Computed values

delta-NiIn (Pm-3m), (210) surface, no spin; DFT (r2SCAN); E_surf 1.3 J/m^2
Zn2Sn2As3P(10-1) surface (C2); r²SCAN+rVV10; E_surf 0.9 J/m^2
LaCu2BS4(10-12) surface (P3121); DFT (r2SCAN); E_surf 0.7 J/m^2
BS (R3m), (11-20) surface; r²SCAN+rVV10; E_surf 1.4 J/m^2
Pt2TiO6(110) surface (Pnn2); DFT (r2SCAN); E_surf 1.7 J/m^2
IrV2O6(110) surface (P42/mnm); DFT (r2SCAN); E_surf 0.8 J/m^2
GaN(110) surface (Pm-3n); DFT (r2SCAN); E_surf 1.2 J/m^2
Zr2BeSi2As2 (P-4m2), (112) surface; DFT-PBEsol; E_surf 1.6 J/m^2
Ca6La6ScGa12Hf6SbO48(10-10) surface (R-3); DFT (r2SCAN); E_surf 1.5 J/m^2
Ag3In8Ga(211) surface (P422); DFT (r2SCAN); E_surf 0.6 J/m^2
BeMoO4(10-12) surface (P3121); DFT (r2SCAN); E_surf 0.5 J/m^2
MgZn3Be4Te8(102) surface (P-4); DFT (r2SCAN); E_surf 0.4 J/m^2
V3W(221) surface (Fm-3m); DFT (r2SCAN); E_surf 2.9 J/m^2
monoclinic CaGa2O4(11-1) surface; DFT (r2SCAN); E_surf 1.2 J/m^2
LaO(311) surface (Fm-3m); DFT-PBEsol; E_surf 1.2 J/m^2
Na8Li(CN2)3(N3)3 (R3m), (01-12) surface; DFT (r2SCAN); E_surf 0.4 J/m^2
Cs6Cr7Te10(010) surface (Amm2); DFT (r2SCAN); E_surf 0.1 J/m^2
AlSn6O8 (F-43m), (331) surface; DFT (r2SCAN) (remark: perhaps lowered by a distortion); E_surf 0.5 J/m^2
Au2Bi3 (P63/mmc), (10-12) surface; r²SCAN+rVV10; E_surf 0.7 J/m^2
MgSb2 (Immm), (114) surface; r²SCAN+rVV10; E_surf 0.5 J/m^2
KNaMg2H2F4(001) surface (Cmmm); r²SCAN+rVV10; E_surf 0.6 J/m^2
LiScAu6(111) surface (Fm-3m); DFT (r2SCAN); E_surf 0.8 J/m^2
MgAlIrS4 (Imma), (110) surface; DFT (r2SCAN) (remark: may be polar); E_surf 1.0 J/m^2
Y4Be4Al3Si(0001) surface (P-6m2); DFT (r2SCAN); E_surf 1.5 J/m^2
LaPd2Hg3(11-21) surface (P6/mmm); DFT (r2SCAN) (remark: perhaps lowered by a distortion); E_surf 0.6 J/m^2
HfRhBi(111) surface (Pnma); r²SCAN+rVV10; E_surf 1.1 J/m^2
CrV3N4 (P-6m2), (30-31) surface, no spin; DFT (r2SCAN); E_surf 3.0 J/m^2
Na2SbBr5(010) surface (C2); r²SCAN+rVV10; E_surf 0.2 J/m^2
CsHgAlTe3(110) surface (P21/c); DFT (r2SCAN); E_surf 0.1 J/m^2
TaNiGa(100) surface (F-43m), treated as non-magnetic; DFT (r2SCAN); E_surf 2.8 J/m^2
BiAsO3 (P-1), (1-20) surface; r²SCAN+D4; E_surf 0.5 J/m^2
Ta3C2 (P-3m1), (01-17) surface; DFT (r2SCAN); E_surf 2.3 J/m^2